Relaxed structures from a DFT study of Cr on Zn's site in MgZnO2 (Pmc21)

They can include metastable forms and reference structures, such as a clean host or a free molecule. Learned potentials proposed many of the starting structures, and made any amorphous part.

A periodic cell (CrMg16O32Zn15, charge +4), relaxed in r2SCAN:
64
Lattice="-6.5291 5.614 5.1527 -6.5291 5.614 -5.1527 -6.5291 -5.614 5.1527" pbc="T T T"
Mg -6.526 4.522 -2.608
O -8.169 3.755 -1.989
O -4.898 3.754 -1.96
O -9.791 6.494 -1.946
Mg -9.693 0.9 -0.066
Zn -11.429 3.979 -0.12
Mg -6.51 0.974 -0.015
Mg -3.288 0.974 -0.017
Zn -4.901 3.725 0.024
Zn -8.16 3.751 -0.018
Mg -13.056 6.579 0.027
Mg -9.8 6.579 0.027
Zn -11.428 9.343 -0.016
O -8.17 1.863 0.603
O -4.898 1.859 0.622
O -13.048 4.669 0.625
O -9.809 4.668 0.624
O -6.54 4.698 0.583
O -11.428 7.483 0.597
O -13.047 10.331 0.617
O -11.427 1.805 0.892
Mg -9.8 -1.093 2.544
Mg -6.552 -0.959 2.542
Mg -3.244 -0.959 2.544
Zn -14.945 1.987 2.503
Zn -7.915 1.985 2.507
Cr -11.425 1.839 2.565
Zn -4.899 1.856 2.595
Mg -13.15 4.703 2.567
Mg -9.704 4.703 2.565
Mg -6.502 4.658 2.566
Zn -14.676 7.49 2.576
Zn -11.427 7.482 2.57
O -11.426 3.447 3.038
O -4.898 -1.869 3.126
O -12.789 1.047 3.096
O -10.062 1.046 3.096
O -8.156 -1.859 3.163
O -6.535 0.88 3.207
O -4.898 3.734 3.165
O -14.704 3.752 3.178
O -8.15 3.752 3.178
O -16.333 6.544 3.152
O -13.05 6.529 3.176
O -9.804 6.528 3.174
Mg -6.633 -4.715 5.088
Zn -8.167 -1.862 5.133
Zn -14.716 3.741 5.166
Zn -8.14 3.742 5.165
Mg -13.075 0.957 5.307
Mg -9.782 0.956 5.308
Zn -11.426 3.766 5.384
O -9.788 -0.918 5.735
O -14.697 1.871 5.736
O -11.428 1.872 5.698
O -8.159 1.872 5.734
O -13.063 4.696 5.705
O -9.791 4.697 5.706
O -8.156 -3.751 5.754
O -16.338 4.718 5.769
Mg -9.823 -0.956 7.718
Zn -14.707 1.875 7.729
Zn -11.427 1.863 7.725
O -13.05 0.93 8.306

A periodic cell (CrMg16O32Zn15, charge +4, atomic moments summing to 1.9 μB), relaxed in r2SCAN with forces of up to 0.25 eV/Å left:
64
Lattice="-6.5291 5.614 5.1527 -6.5291 5.614 -5.1527 -6.5291 -5.614 5.1527" pbc="T T T"
Mg -6.516 4.586 -2.598
O -4.899 3.739 -1.969
O -8.155 3.752 -1.992
O -9.786 6.504 -1.957
Zn -11.428 3.905 -0.081
Mg -9.743 0.934 -0.021
Mg -6.517 0.971 -0.008
Mg -3.28 0.971 -0.008
Zn -4.9 3.735 0.014
Zn -8.156 3.751 -0.017
Mg -13.058 6.573 0.017
Mg -9.797 6.572 0.017
Zn -11.429 9.345 -0.015
O -8.169 1.866 0.593
O -4.898 1.868 0.608
O -13.053 4.668 0.616
O -9.802 4.667 0.616
O -6.535 4.704 0.582
O -11.427 7.484 0.602
O -13.048 10.321 0.605
O -11.428 1.842 0.85
Zn -14.879 1.957 2.514
Zn -7.979 1.956 2.515
Mg -9.81 -1.027 2.555
Mg -6.548 -0.96 2.556
Mg -3.249 -0.961 2.556
Cr -11.427 1.853 2.58
Zn -4.898 1.862 2.588
Mg -13.117 4.668 2.572
Mg -9.737 4.669 2.571
Mg -6.513 4.662 2.573
Zn -14.681 7.485 2.578
Zn -11.427 7.481 2.572
O -11.427 3.506 3.04
O -4.898 -1.88 3.146
O -12.816 1.006 3.122
O -10.037 1.007 3.123
O -8.171 -1.861 3.16
O -6.54 0.891 3.195
O -14.7 3.746 3.178
O -8.154 3.747 3.176
O -4.898 3.741 3.165
O -13.048 6.521 3.169
O -9.805 6.521 3.169
O -16.333 6.552 3.175
Mg -6.584 -4.68 5.132
Zn -8.17 -1.862 5.135
Mg -13.066 0.965 5.23
Mg -9.788 0.966 5.231
Zn -14.714 3.735 5.163
Zn -8.142 3.736 5.161
Zn -11.427 3.76 5.325
O -8.158 -3.747 5.746
O -9.792 -0.91 5.734
O -14.691 1.867 5.745
O -11.428 1.877 5.712
O -8.164 1.868 5.744
O -13.061 4.689 5.712
O -9.794 4.689 5.712
O -16.338 4.707 5.757
Mg -9.812 -0.953 7.725
Zn -14.702 1.872 7.732
Zn -11.427 1.861 7.719
O -13.05 0.938 8.328

A periodic cell (CrMg16O32Zn15, charge +2, atomic moments summing to 1.8 μB), relaxed in r2SCAN with forces of up to 0.21 eV/Å left:
64
Lattice="-6.5291 5.614 5.1527 -6.5291 5.614 -5.1527 -6.5291 -5.614 5.1527" pbc="T T T"
Mg -6.525 4.611 -2.59
O -8.161 3.761 -1.994
O -4.898 3.762 -1.976
O -9.777 6.508 -1.966
Mg -9.771 0.942 -0.022
Mg -6.526 0.969 -0.003
Mg -3.271 0.97 -0.003
Zn -8.164 3.747 -0.009
Zn -4.899 3.735 0.015
Zn -11.428 3.818 -0.034
Mg -13.055 6.567 0.012
Mg -9.8 6.568 0.011
Zn -11.428 9.35 -0.01
O -8.176 1.859 0.593
O -4.898 1.859 0.606
O -13.052 4.681 0.615
O -9.804 4.681 0.616
O -6.538 4.704 0.587
O -11.427 7.476 0.588
O -13.05 10.329 0.61
O -11.428 1.854 0.786
Zn -14.78 1.913 2.548
Zn -8.076 1.913 2.548
Mg -9.801 -1.003 2.562
Mg -6.534 -0.968 2.559
Mg -3.263 -0.968 2.559
Cr -11.428 1.861 2.605
Zn -4.899 1.858 2.589
Mg -13.095 4.679 2.573
Mg -9.76 4.678 2.574
Mg -6.523 4.655 2.57
Zn -14.682 7.485 2.576
Zn -11.427 7.492 2.572
O -12.916 0.998 3.129
O -9.939 1 3.128
O -11.428 3.592 3.101
O -8.165 -1.852 3.159
O -4.899 -1.882 3.161
O -6.548 0.894 3.187
O -14.69 3.75 3.17
O -4.899 3.744 3.159
O -8.164 3.75 3.169
O -16.333 6.538 3.173
O -13.051 6.525 3.18
O -9.803 6.526 3.18
Mg -6.555 -4.672 5.131
Zn -8.163 -1.867 5.144
Mg -13.073 0.955 5.206
Mg -9.782 0.956 5.205
Zn -14.712 3.749 5.161
Zn -8.144 3.749 5.161
Zn -11.428 3.761 5.233
O -8.15 -3.755 5.745
O -9.789 -0.91 5.741
O -14.695 1.863 5.732
O -11.427 1.862 5.692
O -8.16 1.863 5.732
O -13.057 4.696 5.726
O -9.799 4.697 5.727
O -16.335 4.715 5.763
Mg -9.803 -0.959 7.723
Zn -14.702 1.871 7.728
Zn -11.427 1.857 7.703
O -13.051 0.924 8.326

A periodic cell (CrMg16O32Zn15, atomic moments summing to 3.4 μB), relaxed in r2SCAN with forces of up to 0.11 eV/Å left:
64
Lattice="-6.5291 5.614 5.1527 -6.5291 5.614 -5.1527 -6.5291 -5.614 5.1527" pbc="T T T"
Mg -6.529 4.625 -2.592
O -4.899 3.736 -1.99
O -8.168 3.75 -1.995
O -9.79 6.535 -1.987
Mg -13.047 0.96 0.009
Mg -9.808 0.96 0.008
Mg -6.534 0.958 -0.004
Mg -3.263 0.958 -0.004
Zn -11.428 3.748 0.002
Zn -8.165 3.746 -0.004
Zn -4.899 3.745 -0.001
Mg -9.793 6.58 -0.017
Zn -11.428 9.359 -0.002
O -11.427 1.881 0.597
O -8.168 1.861 0.586
O -4.899 1.859 0.579
O -13.069 4.715 0.585
O -9.788 4.715 0.585
O -6.532 4.684 0.616
O -11.428 7.474 0.579
O -13.065 10.303 0.591
Mg -13.082 4.706 2.55
Mg -9.773 4.706 2.549
Mg -9.798 -0.989 2.56
Mg -6.53 -0.955 2.571
Mg -3.268 -0.955 2.571
Zn -14.689 1.863 2.569
Zn -8.166 1.862 2.569
Zn -4.898 1.865 2.564
Mg -16.324 4.645 2.586
Mg -6.531 4.645 2.587
Zn -14.706 7.486 2.573
Zn -11.427 7.474 2.571
Cr -11.428 1.901 2.762
O -11.427 3.862 3.132
O -8.158 -1.865 3.157
O -4.899 -1.854 3.16
O -13.064 0.864 3.191
O -9.79 0.863 3.192
O -6.534 0.921 3.166
O -14.677 3.744 3.156
O -8.179 3.744 3.155
O -4.898 3.74 3.164
O -16.321 6.52 3.183
O -13.071 6.556 3.178
O -9.784 6.556 3.178
Zn -8.161 -1.868 5.148
Mg -6.533 0.967 5.135
Zn -14.682 3.745 5.148
Zn -8.173 3.745 5.147
Mg -13.058 0.939 5.175
Mg -9.797 0.938 5.175
Zn -11.428 3.748 5.152
O -8.159 -3.753 5.739
O -14.688 1.861 5.732
O -8.168 1.861 5.732
O -16.32 4.689 5.743
O -13.056 4.699 5.75
O -9.799 4.698 5.749
O -9.795 -0.931 5.768
O -11.428 1.86 5.756
Zn -14.677 1.87 7.726
Zn -11.428 1.869 7.745
O -13.062 0.905 8.336

A periodic cell (CrMg16O32Zn15, charge -1, atomic moments summing to 3.9 μB), relaxed in r2SCAN:
64
Lattice="-6.5291 5.614 5.1527 -6.5291 5.614 -5.1527 -6.5291 -5.614 5.1527" pbc="T T T"
Mg -6.538 4.57 -2.604
Mg -9.787 4.658 -2.568
O -8.176 3.712 -1.993
O -4.886 3.732 -1.992
O -9.792 6.535 -1.988
Mg -9.821 0.967 0.038
Mg -6.538 0.959 -0.003
Mg -3.266 0.955 -0.006
Zn -8.154 3.738 -0.005
Zn -4.889 3.747 -0.002
Zn -11.427 3.751 0
Mg -9.795 6.583 -0.023
Zn -11.415 9.359 0
O -11.46 1.881 0.613
O -8.169 1.859 0.588
O -4.899 1.858 0.572
O -13.06 4.718 0.591
O -9.779 4.715 0.572
O -6.525 4.67 0.63
O -11.426 7.474 0.581
O -13.058 10.302 0.585
Mg -9.723 4.707 2.537
Mg -9.796 -0.939 2.586
Mg -6.525 -0.947 2.574
Zn -14.676 1.866 2.564
Zn -8.184 1.859 2.585
Zn -4.896 1.863 2.561
Mg -6.506 4.644 2.594
Mg -16.315 4.655 2.586
Mg -13.047 4.673 2.56
Zn -14.714 7.447 2.583
Zn -11.416 7.465 2.573
Cr -11.64 1.978 2.678
O -11.348 3.897 3.149
O -8.155 -1.852 3.158
O -4.896 -1.86 3.155
O -13.141 0.766 3.204
O -9.781 0.911 3.199
O -6.522 0.923 3.172
O -4.878 3.738 3.166
O -14.677 3.755 3.164
O -8.142 3.752 3.161
O -16.343 6.518 3.208
O -13.06 6.536 3.18
O -9.768 6.554 3.178
Mg -6.535 -4.66 5.148
Mg -9.795 0.951 5.145
Mg -6.534 0.968 5.139
Zn -8.173 3.744 5.146
Zn -11.414 3.765 5.145
Zn -8.157 -1.864 5.15
Mg -13.082 0.912 5.172
Zn -14.684 3.751 5.155
O -8.167 -3.752 5.726
O -14.693 1.862 5.734
O -11.445 1.86 5.703
O -8.167 1.862 5.744
O -9.791 -0.917 5.769
O -16.321 4.698 5.764
O -13.051 4.705 5.755
O -9.787 4.706 5.769
Zn -14.671 1.884 7.727
Zn -11.426 1.868 7.717
O -13.054 0.907 8.327

A periodic cell (CrMg16O32Zn15, charge +1, atomic moments summing to 2.7 μB), relaxed in r2SCAN with forces of up to 0.13 eV/Å left:
64
Lattice="-6.5291 5.614 5.1527 -6.5291 5.614 -5.1527 -6.5291 -5.614 5.1527" pbc="T T T"
Mg -6.523 4.617 -2.593
O -4.899 3.74 -1.984
O -8.164 3.754 -1.991
O -9.781 6.526 -1.98
Mg -9.795 0.95 0
Mg -6.534 0.966 0.005
Mg -3.262 0.965 0.004
Zn -8.163 3.745 -0.003
Zn -4.899 3.742 0.003
Zn -11.43 3.777 0.006
Mg -9.795 6.575 -0.007
Zn -11.428 9.351 -0.004
O -8.18 1.861 0.595
O -4.898 1.861 0.591
O -13.063 4.701 0.596
O -9.794 4.7 0.595
O -6.534 4.69 0.611
O -11.427 7.472 0.585
O -13.059 10.311 0.595
O -11.428 1.869 0.748
Mg -9.802 -0.999 2.559
Mg -6.528 -0.962 2.576
Mg -3.269 -0.962 2.575
Zn -14.708 1.874 2.568
Zn -8.146 1.873 2.569
Zn -4.897 1.865 2.573
Mg -16.326 4.647 2.588
Mg -6.529 4.647 2.587
Mg -13.091 4.705 2.559
Mg -9.766 4.705 2.559
Zn -14.701 7.486 2.575
Zn -11.427 7.479 2.575
Cr -11.426 1.909 2.658
O -12.975 0.907 3.15
O -11.429 3.785 3.111
O -8.162 -1.861 3.161
O -4.898 -1.886 3.177
O -9.878 0.903 3.151
O -6.543 0.913 3.173
O -14.678 3.742 3.164
O -8.178 3.742 3.163
O -4.899 3.741 3.167
O -16.344 6.537 3.179
O -13.068 6.551 3.185
O -9.785 6.55 3.185
Mg -6.53 0.962 5.145
Mg -6.531 -4.664 5.153
Zn -8.164 -1.869 5.15
Mg -13.07 0.931 5.168
Mg -9.784 0.929 5.169
Zn -14.69 3.745 5.155
Zn -8.165 3.744 5.154
Zn -11.429 3.783 5.172
O -8.147 -3.754 5.747
O -14.685 1.857 5.73
O -11.427 1.871 5.661
O -8.171 1.857 5.73
O -16.326 4.697 5.747
O -9.798 4.698 5.749
O -9.793 -0.926 5.765
O -13.058 4.699 5.751
Zn -14.683 1.872 7.727
Zn -11.427 1.865 7.68
O -13.04 0.923 8.331

A periodic cell (CrMg16O32Zn15, charge +3, atomic moments summing to 0.9 μB), relaxed in r2SCAN with forces of up to 0.21 eV/Å left:
64
Lattice="-6.5291 5.614 5.1527 -6.5291 5.614 -5.1527 -6.5291 -5.614 5.1527" pbc="T T T"
Mg -6.517 4.586 -2.599
O -8.157 3.764 -1.994
O -4.899 3.753 -1.968
O -9.785 6.505 -1.951
Zn -11.427 3.911 -0.082
Mg -9.738 0.935 -0.023
Mg -6.514 0.974 -0.017
Mg -3.283 0.974 -0.017
Zn -4.899 3.744 0.02
Zn -8.156 3.756 -0.017
Mg -13.057 6.576 0.024
Mg -9.798 6.576 0.025
Zn -11.428 9.356 -0.013
O -8.165 1.867 0.599
O -4.898 1.869 0.612
O -13.05 4.674 0.621
O -9.805 4.673 0.621
O -6.539 4.711 0.59
O -11.427 7.485 0.591
O -13.05 10.333 0.612
O -11.428 1.841 0.856
Zn -14.886 1.964 2.517
Zn -7.966 1.963 2.518
Mg -9.81 -1.028 2.554
Mg -6.547 -0.959 2.551
Mg -3.249 -0.958 2.551
Cr -11.428 1.858 2.585
Zn -4.897 1.866 2.59
Mg -13.119 4.682 2.572
Mg -9.733 4.682 2.572
Mg -6.512 4.675 2.574
Zn -14.681 7.488 2.578
Zn -11.427 7.485 2.57
O -11.426 3.514 3.046
O -4.898 -1.867 3.144
O -12.818 1.011 3.128
O -10.039 1.011 3.128
O -8.169 -1.849 3.158
O -6.538 0.891 3.201
O -4.898 3.746 3.16
O -14.701 3.752 3.174
O -8.152 3.752 3.174
O -13.051 6.523 3.171
O -9.803 6.523 3.171
O -16.335 6.555 3.181
Mg -6.588 -4.679 5.13
Zn -8.169 -1.858 5.135
Mg -13.068 0.965 5.238
Mg -9.787 0.965 5.238
Zn -14.715 3.746 5.167
Zn -8.141 3.747 5.166
Zn -11.428 3.767 5.326
O -9.787 -0.903 5.742
O -14.692 1.869 5.735
O -11.427 1.878 5.704
O -8.163 1.869 5.735
O -13.059 4.7 5.714
O -9.797 4.7 5.715
O -8.162 -3.746 5.751
O -16.334 4.719 5.764
Mg -9.814 -0.94 7.726
Zn -14.703 1.875 7.73
Zn -11.427 1.865 7.72
O -13.048 0.941 8.334

A periodic cell (CrMg40O80Zn39, charge +2, atomic moments summing to 1.8 μB), relaxed in r2SCAN:
160
Lattice="13.0582 0 0 6.5291 5.614 -10.3053 6.5291 11.228 5.1527" pbc="T T T"
Mg 6.532 4.605 -7.728
Mg 9.788 4.604 -7.727
Mg 13.062 4.644 -7.73
Mg 16.317 4.646 -7.73
Cr 8.16 7.478 -7.678
Zn 11.523 7.531 -7.74
Zn 14.687 7.482 -7.715
Zn 17.854 7.533 -7.741
Mg 9.834 10.3 -7.719
Mg 13.069 10.29 -7.717
Mg 16.309 10.289 -7.716
Mg 19.546 10.301 -7.72
O 6.681 6.613 -7.154
O 9.639 6.612 -7.153
O 21.219 9.204 -7.194
O 13.044 6.516 -7.105
O 16.333 6.518 -7.106
O 11.425 9.365 -7.127
O 14.688 9.358 -7.132
O 17.955 9.366 -7.128
O 19.593 12.141 -7.111
O 22.839 12.14 -7.11
O 13.056 12.154 -7.117
O 16.317 12.155 -7.119
Zn 14.69 3.743 -5.159
Zn 14.687 14.972 -5.162
Zn 17.951 14.979 -5.152
Zn 24.48 14.979 -5.152
Zn 4.88 3.73 -5.131
Zn 8.16 3.723 -5.12
Zn 11.439 3.729 -5.127
Mg 6.516 6.565 -5.07
Mg 9.804 6.566 -5.07
Mg 13.069 6.559 -5.127
Mg 16.309 6.56 -5.127
Zn 11.454 9.369 -5.126
Zn 14.688 9.365 -5.137
Zn 17.929 9.369 -5.128
Mg 13.067 12.198 -5.143
Mg 16.314 12.198 -5.144
Mg 19.579 12.213 -5.137
Mg 22.859 12.213 -5.136
Zn 21.216 14.981 -5.143
Zn 8.162 9.379 -5.02
O 6.523 4.695 -4.556
O 9.796 4.696 -4.556
O 8.16 7.479 -4.6
O 11.432 7.478 -4.576
O 14.688 7.482 -4.557
O 17.948 7.478 -4.578
O 9.796 10.318 -4.57
O 19.585 10.318 -4.57
O 11.437 13.105 -4.552
O 17.944 13.105 -4.552
O 21.219 13.098 -4.559
O 13.064 4.688 -4.536
O 16.316 4.689 -4.537
O 13.062 10.325 -4.536
O 16.318 10.324 -4.537
O 14.691 13.11 -4.545
O 13.065 15.942 -4.524
O 16.311 15.942 -4.523
O 19.578 15.933 -4.543
O 22.856 15.933 -4.543
Zn 4.897 1.862 -2.568
Zn 8.163 1.86 -2.559
Zn 11.432 1.86 -2.568
Zn 14.692 1.853 -2.613
Mg 6.524 4.641 -2.572
Mg 9.797 4.642 -2.572
Mg 13.062 4.646 -2.573
Mg 16.318 4.648 -2.572
Zn 11.443 7.486 -2.563
Zn 14.686 7.49 -2.565
Zn 17.935 7.487 -2.567
Mg 9.808 10.284 -2.572
Mg 13.065 10.283 -2.559
Mg 16.316 10.282 -2.56
Mg 19.575 10.285 -2.573
Zn 11.436 13.104 -2.563
Zn 14.696 13.093 -2.557
Zn 17.956 13.104 -2.562
Zn 21.226 13.099 -2.57
Zn 8.159 7.482 -2.55
O 4.889 3.745 -1.977
O 8.161 3.75 -1.984
O 11.433 3.745 -1.979
O 14.691 3.721 -1.954
O 6.522 6.526 -1.999
O 9.796 6.527 -1.998
O 13.061 6.515 -1.966
O 16.316 6.517 -1.966
O 8.162 9.374 -2.024
O 11.43 9.365 -1.994
O 14.691 9.366 -1.978
O 17.953 9.366 -1.995
O 9.802 12.153 -1.979
O 13.061 12.157 -1.958
O 16.329 12.156 -1.958
O 19.588 12.153 -1.979
O 11.427 15.003 -1.969
O 14.689 14.992 -1.961
O 17.952 15.002 -1.967
O 21.219 14.982 -1.985
Mg 3.294 0.938 0.001
Mg 13.029 0.938 0.002
Mg 6.537 0.955 0.002
Mg 9.787 0.956 0.003
Zn 4.91 3.752 -0.001
Zn 8.165 3.752 0.005
Zn 11.414 3.752 -0.004
Zn 14.693 3.833 -0.017
Mg 6.53 6.571 -0.012
Mg 9.793 6.571 -0.011
Mg 13.055 6.578 0.006
Mg 16.326 6.58 0.006
Zn 8.166 9.364 -0.014
Zn 11.432 9.356 0.005
Zn 14.695 9.355 0.013
Zn 17.957 9.355 0.004
Mg 9.8 12.18 -0.009
Mg 13.061 12.177 0.015
Mg 16.326 12.176 0.016
Mg 19.588 12.179 -0.01
O 4.888 1.861 0.614
O 8.162 1.868 0.607
O 11.435 1.862 0.613
O 3.262 4.687 0.629
O 6.526 4.698 0.614
O 9.8 4.7 0.615
O 13.063 4.685 0.628
O 8.161 7.479 0.572
O 11.422 7.469 0.592
O 14.69 7.464 0.598
O 17.96 7.469 0.594
O 9.795 10.31 0.595
O 13.059 10.303 0.61
O 16.328 10.303 0.61
O 19.593 10.309 0.595
O 11.424 13.082 0.601
O 14.694 13.081 0.606
O 17.963 13.081 0.601
O 21.222 13.086 0.574
O 1.633 1.852 0.819
Zn 4.899 7.492 2.584
Zn 8.155 7.491 2.568
Zn 11.416 7.492 2.582
Zn 14.687 7.501 2.584
Mg 6.531 10.274 2.567
Mg 9.791 10.274 2.567
Mg 13.058 10.272 2.582
Mg 16.323 10.273 2.582
O 8.161 9.374 3.165
O 11.419 9.373 3.17
O 14.69 9.372 3.175
O 17.961 9.373 3.17
O 9.777 12.15 3.208
O 13.052 12.146 3.19
O 16.332 12.146 3.191
O 19.608 12.149 3.209

A periodic cell (CrMg40O80Zn39, atomic moments summing to 3.4 μB), relaxed in r2SCAN:
160
Lattice="13.0582 0 0 6.5291 5.614 -10.3053 6.5291 11.228 5.1527" pbc="T T T"
Mg 6.531 4.624 -7.736
Mg 9.79 4.625 -7.735
Mg 13.055 4.654 -7.726
Mg 16.324 4.655 -7.726
Zn 11.419 7.477 -7.725
Zn 14.687 7.479 -7.726
Zn 17.957 7.479 -7.728
Mg 9.809 10.326 -7.745
Mg 13.054 10.264 -7.726
Mg 16.325 10.265 -7.724
Mg 19.571 10.323 -7.746
Cr 8.158 7.499 -7.567
O 21.22 9.457 -7.16
O 6.53 6.484 -7.105
O 9.791 6.483 -7.102
O 13.049 6.53 -7.124
O 16.329 6.531 -7.125
O 11.408 9.363 -7.143
O 14.689 9.362 -7.14
O 17.971 9.363 -7.143
O 13.056 12.138 -7.124
O 16.32 12.139 -7.125
O 19.576 12.175 -7.118
O 22.857 12.178 -7.119
Mg 13.055 6.571 -5.151
Mg 16.321 6.572 -5.151
Mg 13.057 12.183 -5.152
Mg 16.323 12.184 -5.152
Zn 14.687 14.971 -5.155
Zn 17.951 14.975 -5.151
Zn 24.48 14.975 -5.15
Zn 4.891 3.741 -5.146
Zn 8.157 3.735 -5.142
Zn 11.424 3.742 -5.147
Zn 14.689 3.749 -5.145
Mg 6.524 6.552 -5.122
Mg 9.794 6.552 -5.121
Zn 8.157 9.369 -5.147
Zn 11.416 9.36 -5.148
Zn 14.686 9.359 -5.148
Zn 17.955 9.36 -5.148
Mg 19.586 12.193 -5.147
Mg 22.852 12.195 -5.147
Zn 21.215 14.976 -5.149
O 13.053 4.701 -4.55
O 8.159 7.479 -4.559
O 11.422 7.476 -4.567
O 14.688 7.476 -4.57
O 17.955 7.476 -4.568
O 13.052 10.309 -4.55
O 16.322 10.309 -4.551
O 11.429 13.091 -4.557
O 14.69 13.086 -4.562
O 17.951 13.092 -4.557
O 21.219 13.094 -4.555
O 13.058 15.924 -4.551
O 16.317 15.924 -4.55
O 6.527 4.684 -4.535
O 9.789 4.684 -4.535
O 16.324 4.702 -4.55
O 9.788 10.317 -4.548
O 19.585 10.316 -4.547
O 19.583 15.925 -4.545
O 22.85 15.925 -4.544
Zn 4.898 1.867 -2.567
Zn 8.164 1.864 -2.565
Zn 11.432 1.867 -2.568
Zn 14.693 1.876 -2.56
Mg 6.529 4.65 -2.565
Mg 9.793 4.649 -2.564
Mg 13.056 4.662 -2.577
Mg 16.324 4.663 -2.576
Zn 8.156 7.487 -2.563
Zn 11.418 7.488 -2.574
Zn 14.685 7.487 -2.58
Zn 17.953 7.489 -2.575
Mg 9.791 10.275 -2.572
Mg 13.057 10.269 -2.576
Mg 16.325 10.27 -2.576
Mg 19.59 10.275 -2.572
Zn 11.43 13.089 -2.566
Zn 14.696 13.078 -2.57
Zn 17.964 13.089 -2.566
Zn 21.226 13.1 -2.563
O 8.161 3.747 -1.98
O 4.894 3.752 -1.985
O 11.428 3.751 -1.984
O 14.691 3.767 -1.996
O 6.523 6.527 -1.974
O 9.791 6.526 -1.973
O 13.053 6.538 -1.982
O 16.32 6.539 -1.981
O 8.162 9.369 -1.983
O 11.423 9.369 -1.989
O 14.691 9.368 -1.991
O 17.958 9.369 -1.989
O 9.796 12.143 -1.964
O 13.061 12.137 -1.968
O 16.33 12.138 -1.968
O 19.595 12.143 -1.965
O 11.423 14.973 -1.984
O 14.689 14.959 -1.98
O 17.956 14.973 -1.984
O 21.219 14.985 -1.983
Mg 3.25 0.962 0.006
Mg 6.525 0.955 0.005
Mg 9.799 0.955 0.005
Mg 13.075 0.961 0.004
Zn 4.896 3.746 0.003
Zn 8.166 3.743 0.008
Zn 11.434 3.745 0.004
Zn 14.694 3.752 0
Mg 6.528 6.565 0.001
Mg 9.796 6.566 0.001
Mg 13.058 6.585 -0.011
Mg 16.324 6.586 -0.01
Zn 8.166 9.356 0.009
Zn 11.428 9.361 0.004
Zn 14.696 9.364 0.002
Zn 17.963 9.362 0.004
Mg 9.794 12.185 0.01
Mg 13.06 12.181 0.005
Mg 16.328 12.182 0.006
Mg 19.593 12.185 0.009
O 1.633 1.887 0.587
O 4.891 1.861 0.597
O 8.162 1.857 0.592
O 11.434 1.859 0.595
O 3.272 4.717 0.593
O 6.532 4.693 0.608
O 9.798 4.693 0.608
O 13.056 4.716 0.593
O 8.162 7.469 0.585
O 11.424 7.478 0.586
O 14.691 7.481 0.587
O 17.96 7.479 0.588
O 9.796 10.311 0.607
O 13.061 10.309 0.606
O 16.329 10.31 0.606
O 19.593 10.311 0.606
O 11.429 13.086 0.593
O 14.693 13.081 0.596
O 17.959 13.088 0.592
O 21.223 13.094 0.596
Zn 4.908 7.496 2.579
Zn 8.157 7.476 2.575
Zn 11.411 7.494 2.576
Zn 14.686 7.496 2.579
Mg 6.533 10.275 2.579
Mg 9.791 10.275 2.579
Mg 13.056 10.274 2.579
Mg 16.325 10.274 2.579
O 8.161 9.359 3.162
O 11.422 9.372 3.166
O 14.69 9.377 3.168
O 17.959 9.374 3.167
O 9.795 12.144 3.183
O 13.059 12.144 3.186
O 16.327 12.145 3.186
O 19.59 12.143 3.183
